Computed values

compound; space group; system; lab value; method; calculated maximum bandgap in the neighbourhood of the Fermi energy [eV]; calculated energy gap between occupied and unoccupied states [eV]
lisiguangite (BiCuPtS3); -; Cd incorporated on the Cu sublattice (Cd_Cu), 25% Cd substitution; -; HSE; 1.169; 0.000
rhombohedral perovskite AlBiO3; -; -; -; DD-RSH-CAM; 4.533; 4.533
hexagonal delafossite CuO2Sc; -; -; CuO2Sc (phase not stated): optical gap 3.3 eV; evGW0@PBEsol; 3.875; 3.875
monoclinic Cd3S7Zn4; #8; neutral Zn vacancy defect (v_Zn) (site 2 of 4), 28-atom supercell; -; LDA; 1.341; 0.000